crystal; functional; remark; result
MoO2(HCl)NCl* on the Mo/N-terminated β-Mo2N(001) surface; rev-vdW-DF2; some starts fell apart, so it may be short-lived; "molybdenum–nitrogen bond length in the adsorbate 2.07 Å; longest Mo-O bond length in the adsorbate 1.92 Å"
Mo(CO)2(NO) on the (111) surface of molybdenum; rev-vdW-DF2; -; "molybdenum–nitrogen bond length in the adsorbate 2.11 Å; nitrogen–oxygen bond length in the adsorbate 1.45 Å"